First-principles data

At the PBEsol+DMFT level, Nb₅CN₄ (space group P-6m2, no. 187) shows a calculated Eg of 0.00 eV.

According to GGA-PBEsol, Ta₂PtAl₃ (space group P6₃/mmc, no. 194) (lattice fixed to that of Ta₂NiAl₃) has a calculated Eg of 0.00 eV.

At the HSE06@PBE level, K4CdAs2 (space group R-3m) (at 4 GPa) shows a calculated Eg of 1.56 eV.

At the HISS level, Hf₂RhNi (space group P4/mmm, no. 123) shows a calculated Eg of 0.00 eV.

According to HISS, PdF₄ (space group Fdd2, no. 43) has a calculated Eg of 3.98 eV.

At the DSH level, o-HfO₂ (space group Pca2₁, no. 29) (external pressure of 10 GPa) shows a calculated Eg of 7.06 eV. Experimentally, HfO2 (amorphous) at ambient pressure has a band gap of 5.7 eV (electron energy loss spectroscopy).

At the B3LYP level, Na₂HgO₂ (space group I4/mmm, no. 139) shows a calculated Eg of 3.38 eV.

According to TPSSh, Li₂HfWO₆ (space group R-3, no. 148) has a calculated Eg of 3.74 eV.